| Compound | Space group | Method | Formation energy from the elements [eV per atom] |
|---|---|---|---|
| Hf4RuAlC2 | P-6m2 | vdW-DF3-opt2 | -0.68 |
| TaAuPtPd | I-4m2 | HSE | -0.47 |